1. KRhTe2 in R3m: PBEsol Debye temperature (elastic) 215.6 K
2. Ti2WRh in P4/mmm, (110) surface, 8.7 Å film: MVS E_vac − EF 4.50 eV
3. rhombohedral CaHfO3 in No. 148: HSEsol calculated Eg^dir 6.633 eV
4. tetragonal Pt7AlGe2(100) slab in No. 139, 7.9 Å film: HSE06 (remark: doubtful: it includes the strain energy of another functional's geometry) surface energy 1.58 J m-2
5. monoclinic MgCd2S2Se in No. 8, neutral S vacancy (VS) (site 4 of 4), 36-atom cell: HSE06 average outward breathing displacement of the defect's nearest neighbours -0.153 Å, largest displacement of a host atom 0.649 Å
6. TaFe4In in F-43m, neutral Fe-on-Ta antisite, 24-atom cell: r2SCAN D(E) averaged from about 0.4 eV below to about 0.4 eV above EF 0.727 states/eV per atom, spin polarization near the Fermi level -28.10 %, net spin magnetic moment per cell 37.33 μ_B, maximum spin magnetic moment on a single atom 3.070 μ_B
7. ScHfZn2 in P4/mmm, neutral Sc vacancy, 32-atom cell: PBEsol D(E) averaged from about 0.4 eV below to about 0.4 eV above EF 0.809 states/eV per atom
8. MnAl, (100) film, about 8 Å thick (on the ordered crystal's own axes), with In for the outermost Al: optB86b-vdW+SOC D(E) averaged from about 0.2 eV below to about 0.2 eV above EF 0.757 states/eV per atom, maximum spin magnetic moment on a single atom 2.378 μ_B, maximum absolute m_orb over all atomic sites 0.021 μ_B
9. rhombohedral CdSe in No. 160, neutral Se vacancy (VSe) (site 3 of 3), 42-atom cell: HISS calculated widest band gap in the vicinity of the Fermi level 2.468 eV, calculated ε(lowest unoccupied) − ε(highest occupied) 2.468 eV; vs measured: undoped CdSe (phase not stated): band gap 1.73 eV (bulk (large) crystals)
10. orthorhombic Ga6AlAsSb6 in No. 44, neutral Al on the Sb site (AlSb) (site 2 of 3), 28-atom cell: MS-PBEl calculated ε(lowest unoccupied) − ε(highest occupied) 0.000 eV
11. double perovskite Sr2CoWO6(100) slab in No. 87, 5.5 Å film: LDA (remark: not the ground state) maximum spin magnetic moment on a single atom 2.278 μ_B
12. trigonal Tl2CrF6(11-20) slab in No. 164, 8.7 Å film: HSE06 ionisation energy 8.11 eV